DFT results

Task: estimate the PBEsol+SOC result for LiCaSn (space group P-6m2).
Answer: electron-phonon resistivity at 300 K 61.0 micro-ohm cm

Q: What does r2SCAN meta-GGA give for La3Al (space group Pm-3m)?
A: The electron-phonon resistivity at 300 K is 160.0 micro-ohm cm.